Calculated properties

Q: What does r²SCAN give for interstitial Cl in amorphous In-Zn oxide (In:Zn = 1:5) (charge -1, as a chloride ion, with Cl bonded to Zn at 2.55 Å, In at 2.55 Å, Zn at 2.77 Å, Zn at 2.81 Å) (remark: a learned potential made the glass)?
A: The highest harmonic wavenumber of the defect's atoms, with the host held is 252 cm-1 and the Bader charge of that Cl is -0.69 e.

Q: What does rev-vdW-DF2//r²SCAN+rVV10 give for the reaction Hf(tfac)* + Htfac(g) → Hf(tfac)2* + H* (on O) (tfac = trifluoroacetylacetonate) at a top Hf atom (originally bonded to 5 O) on bare amorphous HfO2 surface (simulation cell with a 1.19 nm² cross-section parallel to the surface) (remark: not checked against measurements; a state may be metastable; crowded by its periodic images; one patch of a glass that a learned potential made)?
A: The reaction energy of the ligand's uptake is -1.39 eV.

Q: What does CCSD(T)//ωB97X-D3(BJ) give for the gas-phase dissociative ionization e⁻ + SiH2=NH → SiH2N⁺ (rearranged) + H + 2 e⁻ (parent molecule: silanimine) (remark: not checked against measurements)?
A: The thermochemical threshold energy at 0 K is 11.74 eV.

Q: What does r²SCAN-D4/SMD//B3LYP-D4 give for the aqueous cleavage of the Ge-Ge bond of Ge(GeH3)(OH)2-GeH3 (a cluster model of germanium) by water (helped by F⁻) (3 more waters included explicitly, 1 mol dm⁻³ etchant, proceeds directly with no adduct) (remark: this method missed its lab check; in ωB97M-V/SMD it lies below a neighboring minimum, so is no barrier from that side)?
A: The Gibbs energy of the second transition state relative to the separated reactants (H transfer, 25 °C) is 100.3 kJ/mol.

Q: What does r²SCAN on r²SCAN+rVV10 geometries give for a Si atom (in C4H12NOSi; bonded to H, O and N, and to O of the surface) of the adsorbed product of the step O-SiH2(NEt2)* + N2O → O-SiH(NEt2)(OH)* + N2 (earlier: SiH2(NEt2)2 binds at O-H and loses NEt2 as HNEt2) on silanol-terminated SiO2 (α-cristobalite, (101) face) with 4.9 single ≡Si–OH sites per nm² (adsorbate coverage of 0.61 per nm²) (remark: the product may have lower forms)?
A: The Bader charge of Si (ground state) is 3.04 e, the Bader charge of Si (with the core hole, counting its charge) is 2.93 e and the adsorbate's gain of Bader electrons with the core hole (which overstates the charge transfer) is 0.22.

Task: estimate the transition-state theory on rev-vdW-DF2//r²SCAN+rVV10 result for (2,4-dimethylpentadienyl)(ethylcyclopentadienyl)ruthenium adsorbed on a full inhibitor layer of 3-hexyne (bound by hexyne → C6H9* + ½ H2; 2.8 per nm²), less one molecule per cell, on bare TiN(100) (1.78 nm² cell, gas at 10 Pa) (remark: not checked against measurements; its electronic state is in doubt; with estimated vibrations).
Answer: log10 of the equilibrium fractional coverage by the intact molecule, ignoring reactions (250 °C) -8.0

Task: estimate the GGA-PBEsol result for an Ir vacancy (V_Ir) in IrAl (Pm-3m, no. 221) (remark: the same calculation in r2SCAN missed its lab check on diffusion in compounds; pairs of vacancies form at almost no cost in this crystal).
Answer: effective formation energy (stoichiometric crystal at 300 °C) 0.12 eV

Q: What does GGA-PBEsol give for Ag2BiO3 (Pnna, no. 52) (crystal structure from r²SCAN, cell edges a, b, c in order of increasing length) (remark: its Fermi surface is small, so slight doping could change this greatly)?
A: The mean Fermi velocity is 3.02 ×10⁵ m/s.